Simulation summary

Ba<sub>5</sub>Sb<sub>4</sub>Te<sub>3</sub> in P-3m1, No. 164
functional: GGA-PBEsol
volume: 39 Å³/atom

Ni(NO<sub>3</sub>)<sub>2</sub>·2H<sub>2</sub>O in P2<sub>1</sub>/c, No. 14
functional: r2SCAN+U+rVV10
theoretical least direct gap: 3.71 eV

ZnMgO<sub>2</sub> in I4<sub>1</sub>/amd, No. 141, copper atom occupying a magnesium lattice site (CuMg)
functional: the study of a defect in DD-RSH-CAM (with r2SCAN's lattice and size correction)
defect's donor level by DD-RSH-CAM, below the conduction-band bottom: 4.29 eV
defect's acceptor level by DD-RSH-CAM, above the valence-band top: 4.76 eV
defect's deepest level by DD-RSH-CAM, from the nearer band edge: 1.07 eV

ZrNbGe in P4/nmm
functional: HSE06 hybrid DFT
theoretical band gap: 0.0 eV

Ba2ZnWO6 in Fm-3m
functional: r2SCAN+rVV10
formation energy: -2.8 eV/atom

AlTeBr7 in Pc
functional: r2SCAN+rVV10
volume: 36 Å³/atom

AlZn<sub>2</sub>SiPSe<sub>4</sub> in C222, No. 21
functional: HSE06 hybrid DFT
theoretical least direct gap: 2.69 eV
theoretical band gap with spin-orbit coupling: 2.59 eV

anorpiment (As<sub>2</sub>S<sub>3</sub>)
functional: HSE06 hybrid DFT
theoretical band gap: 2.6 eV
measured: As2S3 (monoclinic, P21/c): band gap = 2.5 eV

CoCuO<sub>2</sub> in C2/m, No. 12
functional: r2SCAN+U
formation energy: -1.0 eV/atom

Al<sub>5</sub>ZnIr<sub>6</sub> in Immm, No. 71
functional: r2SCAN meta-GGA
net magnetic moment: 0.0 μB/atom

Mn<sub>2</sub>Si in C2/m, No. 12
functional: r2SCAN meta-GGA
bulk modulus: 133 GPa

TiAl<sub>6</sub>Zn<sub>4</sub>MgO<sub>16</sub> in R-3m, No. 166, neutral vacant oxygen site (VO), μ_O at the O-rich limit
functional: r2SCAN meta-GGA
formation energy: 5.9 eV

MoTa<sub>8</sub>N<sub>15</sub> in C2/m, No. 12, (010) face
functional: r2SCAN meta-GGA
ionization energy: 4.7 eV

Ba3Si2Po6 in R-3c
functional: r2SCAN meta-GGA
shear modulus: 10 GPa
Young's modulus: 26 GPa

Nb<sub>2</sub>TaCuBa<sub>2</sub>O<sub>10</sub> in P4/mmm, No. 123
functional: r2SCAN meta-GGA
volume: 16 Å³/atom

Ir<sub>3</sub>YLa<sub>5</sub> in Cm, No. 8
functional: r2SCAN meta-GGA
density: 7.86 g/cm³
energy above competing phases: 28 meV/atom
cohesive energy: 5.68 eV/atom
states at Fermi level: 0.98 per eV per atom